Computed values

4H-SiC, vacancy-germanium pair (VC–GeSi), 4H polytype, charge +1, spin 1/2, on the hexagonal site of Si and the quasi-cubic site of C, about Cs symmetry, nucleus: C with 3 Si at 1.87 to 1.88 Å and 1 Ge at 1.95 Å, 3.75 Å from the atom with the most spin, mean of 2 alike; r2SCAN on HSE06 geometries; integrated spin magnetization in the atom's Voronoi volume 0.043 electrons
c-Si, tellurium substitutional (TeSi), charge +1, spin 1/2, about Td symmetry, nucleus: Si with 4 Si at 2.35 to 2.36 Å, 3.64 Å from the atom with the most spin, mean of 12 alike; PBEsol on HSE06 geometries (remark: probably depends on the cell's size; sensitive to the k-mesh); integrated spin magnetization in the atom's Voronoi volume 0.008 electrons
monoclinic HfO2 [P21/c, monoclinic], ruthenium at an interstitial site (Ru_i), charge -1, spin 1/2, about C1 symmetry, nucleus: Hf with 7 O at 2.04 to 2.24 Å, 4.48 Å from the atom with the most spin; DD-PBE0 on HSE06 geometries (remark: this charge is never the stable one); integrated spin magnetization in the atom's Voronoi volume 0.013 electrons
α-quartz SiO2, magnesium-boron pair (MgSi–BSi), charge 0, spin 1/2, about C1 symmetry, nucleus: Si with 4 O at 1.57 to 1.66 Å, 4.27 Å from the atom with the most spin; DD-PBE0 on HSE06 geometries; integrated spin magnetization in the atom's Voronoi volume 0.000 electrons